Calculated properties

Crystal & Symmetry & Method & Result \\
\hline
GaNb$_{3}$O$_{9}$ & Pmc2$_{1}$, no. 26 & r2SCAN meta-GGA & zz component of the Ga electric-field-gradient tensor in its principal axis system -8.70 ×10²¹ V/m²; η of the EFG at Ga 0.14; Ga quadrupolar coupling magnitude 36.0 MHz; highest-frequency Ga NQR line 18.0 MHz \\
Nb$_{2}$O$_{6}$Sr & Pbam, no. 55 & r2SCAN meta-GGA & zz component of the Sr electric-field-gradient tensor in its principal axis system 8.08 ×10²¹ V/m²; η of the EFG at Sr 0.02; Sr quadrupolar coupling magnitude 59.6 MHz; highest-frequency Sr NQR line 9.93 MHz; zz component of the Nb electric-field-gradient tensor in its principal axis system -6.64 ×10²¹ V/m²; η of the EFG at Nb 0.28 \\
EuGa$_{2}$Ir & Cmcm, no. 63 & r2SCAN meta-GGA & zz component of the Eu electric-field-gradient tensor in its principal axis system -13.7 ×10²¹ V/m²; η of the EFG at Eu 0.79; Eu quadrupolar coupling magnitude 298 MHz; highest-frequency Eu NQR line 81.7 MHz; zz component of the Ga electric-field-gradient tensor in its principal axis system 7.57 ×10²¹ V/m²; η of the EFG at Ga 0.04 \\
Hg$_{2}$O$_{6}$Rb$_{2}$Te & C2/m, no. 12 & r2SCAN meta-GGA & zz component of the Rb electric-field-gradient tensor in its principal axis system -9.39 ×10²¹ V/m²; η of the EFG at Rb 0.39; Rb quadrupolar coupling magnitude 30.3 MHz; highest-frequency Rb NQR line 15.5 MHz; zz component of the Te electric-field-gradient tensor in its principal axis system 7.06 ×10²¹ V/m²; η of the EFG at Te 0.39 \\
Ba$_{3}$N$_{2}$O$_{12}$Si$_{6}$ & P$\bar{3}$, no. 147 & r2SCAN meta-GGA & zz component of the Si electric-field-gradient tensor in its principal axis system -3.53 ×10²¹ V/m²; η of the EFG at Si 0.61; zz component of the N electric-field-gradient tensor in its principal axis system -3.28 ×10²¹ V/m²; η of the EFG at N 0.00; N quadrupolar coupling magnitude 1.62 MHz; highest-frequency N NQR line 1.22 MHz \\
C15 GdRh$_{2}$ & - & r2SCAN meta-GGA & zz component of the Gd electric-field-gradient tensor in its principal axis system 0.00 ×10²¹ V/m²; zz component of the Rh electric-field-gradient tensor in its principal axis system -6.24 ×10²¹ V/m²; η of the EFG at Rh 0.00 \\
NaNpPaSe$_{4}$ & Imma, no. 74 & r²SCAN+rVV10 & zz component of the Na electric-field-gradient tensor in its principal axis system -0.088 ×10²¹ V/m²; η of the EFG at Na 0.40; Na quadrupolar coupling magnitude 0.221 MHz; highest-frequency Na NQR line 0.114 MHz \\
B$_{2}$RuTa$_{2}$ & P4/mbm, no. 127 & r2SCAN meta-GGA & zz component of the Ta electric-field-gradient tensor in its principal axis system 8.24 ×10²¹ V/m²; η of the EFG at Ta 0.11; Ta quadrupolar coupling magnitude 631 MHz; highest-frequency Ta NQR line 135 MHz; zz component of the Ru electric-field-gradient tensor in its principal axis system -1.88 ×10²¹ V/m²; η of the EFG at Ru 0.00 \\
AgCl$_{6}$CoMn & P$\bar{3}$1c, no. 163 & r²SCAN+U & zz component of the Ag electric-field-gradient tensor in its principal axis system -1.80 ×10²¹ V/m²; η of the EFG at Ag 0.00; zz component of the Co electric-field-gradient tensor in its principal axis system 8.37 ×10²¹ V/m²; η of the EFG at Co 0.00; Co quadrupolar coupling magnitude 85.0 MHz; highest-frequency Co NQR line 18.2 MHz \\
CeO$_{3}$Ra & Imma, no. 74 & r2SCAN meta-GGA & zz component of the Ra electric-field-gradient tensor in its principal axis system -10.3 ×10²¹ V/m²; η of the EFG at Ra 0.66; zz component of the Ce electric-field-gradient tensor in its principal axis system -2.72 ×10²¹ V/m²; η of the EFG at Ce 0.84 \\
F$_{9}$K$_{3}$Mn$_{2}$Zn & P$\bar{3}$m1, no. 164 & r²SCAN+U & zz component of the Zn electric-field-gradient tensor in its principal axis system 0.143 ×10²¹ V/m²; η of the EFG at Zn 0.00; Zn quadrupolar coupling magnitude 0.423 MHz; highest-frequency Zn NQR line 0.127 MHz; zz component of the Mn electric-field-gradient tensor in its principal axis system -0.087 ×10²¹ V/m²; η of the EFG at Mn 0.00 \\
BaMg$_{2}$Sn$_{2}$Zn$_{2}$ & R$\bar{3}$m, no. 166 & r2SCAN meta-GGA & zz component of the Sn electric-field-gradient tensor in its principal axis system -6.32 ×10²¹ V/m²; η of the EFG at Sn 0.00 \\